First-principles data

1. vacancy on the Si sublattice at the Si/Zr-terminated (001) facet of ZrSi2 (C49), without surface reconstruction: RPBE (remark: not checked against measurements; this ideal face wouldn't be stable in equilibrium) effective formation energy (against the bulk, stoichiometric crystal at 300 °C) 0.84 eV